Calculated properties

With r2SCAN, we obtain for the Σ5 (310)[001] symmetric tilt grain boundary in fcc Cu (pulled along its normal at 0 K with the lateral lattice held, 40-site bicrystal 3.6 Å across at its narrowest with boundaries 12 Å apart, 520 eV cutoff, strain counted from the clean bicrystal's length, tension positive) a normal stress (at 15.75% strain) of 17.6 GPa.